Calculated properties

Compound & Space group & Case & Functional & Remark & Formation enthalpy [eV] \\
\hline
monoclinic Hg$_{2}$TeBr$_{3}$ & P2$_{1}$/c, #14 & neutral Li in an interstitial position, 24-atom cell, from the pure elements & DFT (LDA) & doubtful: it includes the strain energy of another functional's geometry & -1.6 \\
monoclinic CsRbAuP & P2$_{1}$/m, #11 & neutral vacancy on the Rb sublattice, 32-atom cell, from the pure elements & DFT-PBEsol & - & 1.0 \\
orthorhombic TlCuZrSe$_{3}$ & Cmcm, #63 & neutral vacancy on the Se sublattice (4-fold site), 36-atom cell, from the pure elements & DFT-HSE06 & doubtful: it includes the strain energy of another functional's geometry & 2.8 \\
trigonal Na$_{2}$TiF$_{6}$ & P$\bar{3}$1m, #162 & neutral Li in an interstitial position, 27-atom cell, from the pure elements & DFT (LDA) & doubtful: it includes the strain energy of another functional's geometry & -1.8 \\
Ca2MgNi2 & P4/mbm & neutral Ni vacancy, 30-atom cell, from the pure elements & DFT-HSE06 & doubtful: it includes the strain energy of another functional's geometry & 0.1 \\
Ti3MnRh4 & P4/mmm & neutral Ti vacancy (next to 8 Rh and 6 Ti), 32-atom cell, from the pure elements & DFT-PBEsol & not the ground state & 1.8 \\
orthorhombic SrMg$_{4}$Zn & Pmma, #51 & neutral Mg on the Sr site, 48-atom cell, from the pure elements & DFT (LDA) & doubtful: it includes the strain energy of another functional's geometry & 1.2 \\
cubic Fe$_{2}$AlSi & Pm$\bar{3}$m, #221 & neutral vacancy on the Si sublattice (site 2 of 2), 32-atom cell, from the pure elements & DFT-PBEsol & - & 4.2 \\